First-principles data

Formula & Space group & Case & Theory & Remark & Result \\
\hline
Ti6AlAs2 & #157 & neutral As monovacancy, 27-atom supercell, elemental reference states & HSE06 hybrid DFT & doubtful: it includes the strain energy of another functional's geometry & energy of formation 5.08 eV \\
diindium trisulfide (In2S3) & #167 & Pd at the In position, doped with 6.25% palladium & DFT (PBEsol) & doubtful: the moment doesn't fit the electron count, so bands are partly filled on this k-mesh & net spin magnetic moment per cell 0.749 μ_B; maximum site-projected spin moment 0.258 μ_B \\
trirutile nickel tantalate & - & Ag at the Ta position, site fraction 1/8 & DD-RSH-CAM & - & calculated largest spacing between adjacent energy levels near the Fermi level 2.568 eV; calculated highest occupied to lowest unoccupied eigenvalue gap 1.818 eV; net spin magnetic moment per cell 8 μ_B; maximum site-projected spin moment 1.850 μ_B \\
D019 MoCo3 & P63/mmc & V substituting for Co, 1 in 18 & r2SCAN+rVV10 & doubtful: it includes the strain energy of another functional's geometry & energy of substitution 0.05 eV \\
CuO2Br & - & (11-20) surface slab, ~9 Å thick, indexed on the ordered crystal's axes, outermost Cu replaced by Co & r2SCAN meta-GGA & - & net magnetization 0.38 μ_B/atom \\
CuAg5Sn2Sb2 & #6 & - & r2SCAN meta-GGA & - & density of electronic states g(E) within roughly 0.4 eV on either side of the Fermi level 0.374 states/eV per atom; maximum zone-centre phonon frequency ω_max of the modelled cell 170.6 cm^-1; alloy formation enthalpy from the P21/m parent compounds Ag3SnSb and Cu3SnSb 5.227 meV atom⁻¹ \\
RuBi2O6 & C2/m & Ge substituting for Bi (8-fold site), 1 in 8 & r2SCAN meta-GGA & - & energy of substitution -0.47 eV \\
SnTaVS6 & #8 & two-dimensional (2D) nanosheet, 1L & HSE06+D3(BJ) & - & maximum site-projected spin moment 1.785 μ_B \\
Ga4NP2As & Pmm2 & neutral Ga vacancy (next to 4 P), 32-atom cell, from the pure elements & r2SCAN meta-GGA & - & energy of formation 4.33 eV \\
BaIrSnGe (100) & #129 & 4.2-Å-thick slab & HSE06 hybrid DFT & - & workfunction 4.11 eV \\
AlTiSiN & P63mc & (10-10) surface, 4.9 Å film & SOGGA & doubtful: a label or description may not fit the structure that was computed & EA 3.69 eV \\
AgAl7 & #166 & neutral Al monovacancy (site 2 of 4), Ag-rich case, periodic cell with 32 atoms & DFT (PBEsol) & - & energy of formation 0.85 eV \\